DFT results

* Li5Ag4AuSc6In4O20 [C2/m]: DFT-r2SCAN shear modulus 40 GPa, elastic modulus 107 GPa